Calculated properties

According to LDA, Y4Fe4BC3 (space group No. 107) (remark: doubtful: it includes the strain energy of another functional's geometry) has a mixing energy relative to YFeB and YFeC in the P4/nmm structure of -9.704 meV per atom.